Computed values

formula & space group & system & theory & remark & result \\
\hline
chromium disilicide & P6222, no. 180 & C40-type structure, fully relaxed shear deformation in the (11-21)[1-100] system & PBEsol & - & true shear stress (at 21% shear strain) 24.4 GPa; true shear stress (at 24.5% shear strain) 23.7 GPa \\
F-43m BP with [C_P] = 2.7×10²¹ cm⁻³ (6.25% of P sites) & - & neutral dopants arranged periodically, fixed undoped r2SCAN cell, without spin-orbit interaction & LAK on r2SCAN geometries & not checked against measurements & Fermi level below the valence band edge 0.552 eV; Fermi level below the conduction band edge 2.329 eV \\